Simulation summary

TiTaNb (P3m1) / DFT (r2SCAN) / resistivity times mean free path, ρλ (in the basal plane) 8.070 10⁻¹⁶ Ω m² / resistivity times mean free path, ρλ (along c) 5.678 10⁻¹⁶ Ω m²